DFT (r2SCAN) predicts that SrIrIn2Ga2 (Pmma) has a nearest-neighbour Ir–Ga distance of 2.39 Å, a nearest-neighbour Ir–In distance of 2.83 Å and a nearest-neighbour Sr–Ga distance of 3.19 Å.